Calculated properties

Compound & Space group & System & Theory & Remark & Result & expt. \\
\hline
MgCu₂S₂Se & P3m1 & - & SevenNet-0 (machine-learned potential) & - & shear modulus (Hill average) 12.50 GPa; Young's modulus (Hill average) 35.15 GPa; elastic constant C11 86.11 GPa; elastic constant C12 53.24 GPa; elastic constant C13 48.97 GPa; elastic constant C33 88.73 GPa & - \\
ordered Sn₀.₅Si₀.₅O₂ & C2/m & - & SevenNet-0 (machine-learned potential) & - & energy of formation -2.05 eV/atom & - \\
Cs₂Zn₃GeAs₄ & C222 & - & GGA-PBEsol & - & energy of formation -0.32 eV/atom & - \\
BiScO₃ & P4mm & at 8 GPa & GGA-PBEsol & without LO-TO splitting & top optical phonon 678 cm-1 & - \\
K₄Li₂AsP & Amm2 & - & HSE06@PBE & - & calculated smallest direct gap 1.629 eV & - \\
SnGe3Si2N8 & Pm & - & GGA-PBEsol & - & lattice constant a 7.943 Å; lattice constant b 3.076 Å; lattice constant c 8.066 Å; density 4.876 g/cm³; mean distance to the nearest neighbour 1.802 Å; β of the conventional cell 119.3 ° & - \\
Te & Pm-3m & at 3 GPa & GGA-PBEsol & - & lattice constant a 3.104 Å; density 7.087 g/cm³; mean distance to the nearest neighbour 3.104 Å; shortest distance from Te to its first shell of neighbours 3.104 Å; longest distance from Te to its first shell of neighbours 3.104 Å; change in volume -4.454 % & Te (hcp) at ambient pressure: density 6240 kg/m³ \\
MgCdSnGeO₆ & R3 & -3% biaxial strain in the (0001) plane & GGA-PBEsol & - & calculated band gap 1.75 eV & - \\